Crystal & Theory & Remark & Activation enthalpy at 298 K (from separated reactants, singlet path) [kJ/mol] \\
\hline
exchange reaction SiF4(g) + BH3(g) → SiHF3(g) + BH2F(g) & r2SCAN-D4//ωB97X-D3(BJ) & not checked against measurements & 45.9 \\